1. orthorhombic Bi1 Cu2 F8 (#23): r2SCAN+U site moments (Bi) -0.13 μB, site moments (Cu) 0.76 μB
2. MnPuF6 (Fm-3m): r2SCAN+U site moments (Mn) 4.19 μB, site moments (Pu) 3.65 μB
3. orthorhombic Fe1 La4 Sn1 (#71): r²SCAN site moments (Fe) 2.25 μB, site moments (Sn) -0.04 μB
4. K2LiMnH6 (P-3m1): r²SCAN site moments (Mn) 1.56 μB
5. rhombohedral La1 Ni9 Sr2 (#166): r²SCAN site moments (Sr) -0.04 μB, site moments (La) -0.08 μB
6. cubic Mn4 O12 Y1 Zn3 (#204): r2SCAN+U site moments (Mn) 2.91 μB
7. triclinic Cl8 In1 Pu1 Sn2 (#2): r2SCAN+U site moments (Pu) 4.72 μB
8. MnCr2TiSe6 (R3): r²SCAN site moments (Mn) 4.17 μB, site moments (Ti) 0.41 μB
9. monoclinic Al9 Ca1 Fe3 (#12): r²SCAN site moments (Ca) -0.04 μB
10. tetragonal Co4 Sn1 Ti3 (#123): r²SCAN site moments (Co) 1.34 μB
11. tetragonal B1 Fe14 Y2 (#136): r²SCAN site moments (B) -0.24 μB
12. monoclinic Cl7 K3 V1 (#8): r2SCAN+U+rVV10 site moments (V) 0.99 μB